We ran r2SCAN meta-GGA on C₂N₃OTi₆ [#12] and found that its carbon electric field gradient (Vzz) is -0.23 ×10²¹ V/m², its quadrupole asymmetry parameter for carbon is 0.87, its oxygen electric field gradient (Vzz) is 0.44 ×10²¹ V/m², its quadrupole asymmetry parameter for oxygen is 0.75, its unsigned quadrupole coupling constant (QCC) of O is 0.270 MHz and its maximum oxygen nuclear quadrupole resonance (NQR) frequency is 0.075 MHz. We ran r²SCAN+rVV10 on Ac₂HoRb₃Te₆ [#12] and found that its electron effective mass along b is 0.45 m0, its electron effective mass along a direction 7° from [100] is 0.48 m0 and its electron effective mass at 7° from the normal to the ab plane is 0.68 m0.